Computed values

DFT (r2SCAN) gives indium at the [1-10] tilt Σ11 (332) symmetric coincidence-site-lattice grain boundary in FCC Cu (solute coverage of one atom per 1.20 nm²) (remark: this method missed its lab check) a segregation energy from a substitutional site in bulk Cu (negative if bound) (most stable site) of -0.67 eV.